Calculated properties

r2SCAN shifted to the HSE06 gap gives strontium stannate in #14 a refractive index at long wavelengths of 1.89, an electronic permittivity of 3.58, a refractive index at 589 nm of 1.93, a birefringence at long wavelengths of 0.041, a birefringence at 589 nm of 0.043 and a Abbe number of 37.

r2SCAN+rVV10 predicts that CrF6 in R-3 has a distance to the next valence band of 0.01 eV.